Task: estimate the r2SCAN result for TeO3 (R-3c).
Answer: directional harmonic mean hole mass ⟨1/mh*⟩⁻¹ 3.266 m_e

Q: What does PBEsol give for rhombohedral ordered Mg0.5Zn0.5Se (R3m) ((10-10)-plane biaxial strain: +2.4%, cell clamped out of plane)?
A: The directional harmonic mean hole mass ⟨1/mh*⟩⁻¹ is 0.323 m_e, the strain energy per atom is 10.56 meV/atom and the half-trace of the in-plane stress tensor (compression negative) is 2.772 GPa.

Task: estimate the r2SCAN result for trigonal In2Ge2O5 (P-3m1).
Answer: directional harmonic mean hole mass ⟨1/mh*⟩⁻¹ 1.212 m_e and optical transition energy (median) 4.592 eV

Task: estimate the PBEsol result for LiAgAlInS4 (I-4) (remark: doubtful).
Answer: directional harmonic mean hole mass ⟨1/mh*⟩⁻¹ 0.810 m_e

Task: estimate the LDA result for monoclinic silver zinc gallium sulfide AgZnGaS3 (Cm) (remark: doubtful).
Answer: directional harmonic mean hole mass ⟨1/mh*⟩⁻¹ 1.099 m_e

Q: What does r2SCAN give for monoclinic ordered Ge3Sn0.5Si1.5C3 (Pm) ((001)-plane biaxial strain: +2%, cell clamped out of plane)?
A: The directional harmonic mean hole mass ⟨1/mh*⟩⁻¹ is 0.400 m_e and the half-trace of the in-plane stress tensor (compression negative) is 6.988 GPa.

Task: estimate the HISS result for monoclinic cesium vanadium chloride CsVCl6 (C2/m) (remark: doubtful).
Answer: directional harmonic mean hole mass ⟨1/mh*⟩⁻¹ 3.171 m_e

Task: estimate the r2SCAN result for trigonal cesium scandium manganese bromide CsScMnBr6 (P312) (remark: doubtful).
Answer: directional harmonic mean hole mass ⟨1/mh*⟩⁻¹ 4.456 m_e